Simulation summary

transition-state theory on HSE06-D3(BJ)//r2SCAN+rVV10 gives the reaction O-[C3H9Si]* + LaCp3 → O-La(C5H5)2* + [C3H9Si]C5H5 (LaCp3 = tris(cyclopentadienyl)lanthanum) at a full inhibitor layer of (dimethylamino)trimethylsilane (bound by SiMe3(NMe2) + H* → SiC3H9* + C2H7N; 2.5 per nm²) on amorphous HfO2 with 6.7 OH per nm² (1.19 nm² cell, gas at 10 Pa) (remark: not checked against measurements; one patch of a glass that a learned potential made; with estimated vibrations) a log10[k(250 °C)/s⁻¹] for the adsorbed precursor state reacting of -19.8.
optB88-vdW//r2SCAN+rVV10 predicts that the reaction WF6 → WF5* + F* on bare W(110) surface (1.13 nm² supercell) (remark: not checked against measurements) has a ΔE, separated reactants → adsorbed products of -3.06 eV.